crystal & case & theory & remark & result \\
\hline
the reaction HCOOH* + F* → HCOO* + HF* on Pt(111) & - & optB88-vdW//rev-vdW-DF2 & not checked against measurements & reaction energy (each species adsorbed separately) -0.59 eV \\
slab of Ge(110) whose top-layer atoms are each capped with one H & etch step (*Ge)(*GeH)2Ge• + SF4(g) → (*Ge)(*GeH)2GeF + SF3(g) (the dangling bond taking F from SF4), 1.36 nm² cell & RPBE//r2SCAN+rVV10 & not checked against measurements; a structure isn't fully relaxed & reaction energy (from the separated reactants to the separated products) -0.82 eV; desorption energy of the gaseous product -0.08 eV \\
surface reaction AlH3_ads → AlH2_ads + H_ads on RuAl(110), Al/Ru termination & - & rev-vdW-DF2 & this method puts whole depositions too far uphill & reaction energy (each species adsorbed separately) 0.04 eV \\
*HCOOH → *HCOO + *H over Ir(100) & - & rev-vdW-DF2 & not checked against measurements & reaction energy (each species adsorbed separately) -0.80 eV \\
otherwise H-passivated 4H-SiC(000-1) surface with bilayer-high steps & reaction BH2* → BH* + H* (decomposition of an adsorbed fragment; the group's H moves to a surface Si atom that is two bonds from its site) at two neighbouring atoms of a step's edge (Si-BH2 and bare Si), 2.62 nm² cell & ωB97M-V//r2SCAN+rVV10 & not checked against measurements & reaction energy 0.39 eV \\
decomposition HCOOH* → HCO* + OH* at 2.4 (Cp) nm⁻² precoverage on Mo(321) & 1.67 nm² cell & rev-vdW-DF2 & not checked against measurements; the layer rearranges into a lower form than its reference; the layer has a lower arrangement that the search missed & reaction energy (each species adsorbed separately) -1.60 eV \\
reaction AlCl* + H* → Al* + HCl* on Al/Cu-terminated η2-CuAl(001) (axes b < c < a) & - & r2SCAN+rVV10//rev-vdW-DF2 & this method puts whole depositions too far uphill & reaction energy (each species adsorbed separately) 1.62 eV \\
*CH3CH2CH2C → *CH3CH2CHC + *H over Rh(100) & - & optB88-vdW//rev-vdW-DF2 & not checked against measurements & reaction energy (each species adsorbed separately) 0.05 eV \\
the reaction Al(Me-amd)(CH3)* → Al(Me-amd)* + CH3* on Al-terminated NiAl(100) & Me-amd: N,N'-dimethylacetamidinate & rev-vdW-DF2 & this method puts whole depositions too far uphill & reaction energy (each species adsorbed separately) -0.03 eV \\
Si(111) whose top-layer Si atoms each carry one F & etch step (*Si)2SiF2 + Cl(g) → (*Si)SiClF2 + *Si• (Cl• breaking the Si-Si back bond; once the site has reacted with 1 F2), 1.15 nm² cell & HSE06-D3(BJ)//r2SCAN+rVV10 with a ωB97M-V cluster correction & not checked against measurements; an adsorbed atom starts beneath the surface; its electronic state is in doubt; without the halogen atom's spin-orbit coupling & reaction energy (from the separated reactants to the product) -2.26 eV \\
the reaction Ru(CH2CHCHCH2)(PhEt)* + O* → Ru(cyclo[C(CHCH3)CHCHCHCHCH])(CH2CHCHCH2)* + OH* on Ru(0001) & PhEt: ethylbenzene & rev-vdW-DF2 & this method puts whole depositions too far uphill; a bond is so stretched that an adsorbate may be little more than its pieces; an adsorbate's ring lies on the surface, and has nearly left its metal & reaction energy (each species adsorbed separately) -0.35 eV \\
reaction of Hf(CH3O)* with H* forming Hf* and CH3OH* on Hf/N-terminated HfN(100) & - & optB88-vdW//rev-vdW-DF2 & this method puts whole depositions too far uphill & reaction energy (each species adsorbed separately) 2.33 eV \\
*Si3H8 + *I → *SiH3SiH2SiH2 + *HI on tetragonal MoSi2(112), Si-terminated, with 5.6 I/nm² preadsorbed & 1.24 nm² cell & rev-vdW-DF2 & not checked against measurements; the surface itself rearranges; the layer rearranges into a higher form than its reference, and a lower one may exist; the search may have missed a lower arrangement of the layer & reaction energy (each species adsorbed separately) 0.54 eV \\
a-As2Se3 & reaction As-As + H2 → As-H + H-As of one molecule with one As-As bond, mean over 2 typical bonds & r2SCAN on r2SCAN+rVV10 geometries & the same calculation in r2SCAN+rVV10 missed its lab check on reaction energies; a learned potential made the glass; many such bonds gave no path & reaction energy (from the free gas and the empty glass, negative if favourable) 0.60 eV \\
the reaction cyclo[C(CH3)CH2CH2CHCH]* → MeCpH* + H* on Al-terminated D023-ZrAl3(110) & MeCpH: 1-methylcyclopentadiene & rev-vdW-DF2 & not checked against measurements & reaction energy (each species adsorbed separately) 0.32 eV \\
reaction Al(dmap)(CH3)2* → Al(CH3)2* + dmap* on Cu(111) & dmap: 1-dimethylamino-2-propoxide & RPBE//rev-vdW-DF2 & this method puts whole depositions too far uphill & reaction energy (each species adsorbed separately) 1.22 eV \\